Simulation summary

1. (11-20)-oriented YAuGe surface [P6<sub>3</sub>mc, hexagonal], 6.7 Å film: PET-OMat-S (machine-learned potential) surface energy 1.1 J/m²
2. WSTe [R3m, rhombohedral], 2D sheet, 3 layers: BLYP (remark: doubtful) work function 5.5 eV
3. Sn3Te2 [P21/m], (010) surface, 6.0 Å film: GGA-PBE surface energy 0.2 J/m²
4. Hf<sub>6</sub>ZrSnO<sub>16</sub> [Amm2, orthorhombic]: GGA-PBEsol volume 11 Å³ per atom
5. InGa<sub>3</sub>Se<sub>4</sub> [Cm, monoclinic]: PBE+D3(BJ) volume 26 Å³ per atom
6. Bi<sub>2</sub>InSbTe<sub>3</sub>Se<sub>3</sub> [Cm, monoclinic], 2D sheet, 1 layer: DFT-LDA (remark: doubtful: it includes the strain energy of another functional's geometry) formation energy -0.2 eV per atom
7. Al<sub>3</sub>GaSb<sub>3</sub>Bi [Pmm2, orthorhombic], neutral antimony antisite on the gallium site, 32-atom cell, from the pure elements: r²SCAN+D4 (remark: doubtful: it includes the strain energy of another functional's geometry) formation energy 2.0 eV
8. Na<sub>3</sub>W<sub>5</sub> [R32, rhombohedral]: GGA-PBE density 10.93 g/cm³, mean distance to the nearest neighbour 2.610 Å, lattice constant a 7.818 Å, lattice constant c 8.511 Å, mean distance from Na to its 12 nearest neighbours 3.075 Å, mean distance from W to its 12 nearest neighbours 2.998 Å